We ran r²SCAN on N on Si's site at the Si core of the Frank partial of vacancy type in SiC (space group P63mc) (4H polytype, Burgers vector 1/4[0001], line along ⟨11-20⟩, fault plane (0001), lowest core structure found, one defect per 12.3 Å of line) (remark: not checked against measurements) and found that its (+1/0) transition level above the bulk valence band maximum for the defect at the dislocation core is 1.23 eV, its bulk defect level (+1/0) above E_v is 1.33 eV and its bulk defect level (0/-1) above E_v is 1.83 eV.